DFT results

compound, symmetry, system, functional, result
BaIrPb, "P4/nmm, #129", at 4 GPa, GGA-PBEsol, a-axis lattice constant 4.522 Å; lattice constant c 7.665 Å; theoretical density 11.37 g/cm^3; ⟨dNN⟩ 2.928 Å
Sc₅HfN₆, "C2/m, #12", -, r²SCAN, a-axis lattice constant 5.521 Å; cell parameter along the b axis 9.557 Å; lattice constant c 5.519 Å; theoretical density 5.895 g/cm^3; ⟨dNN⟩ 2.233 Å; lattice angle β of the conventional cell 109.5 deg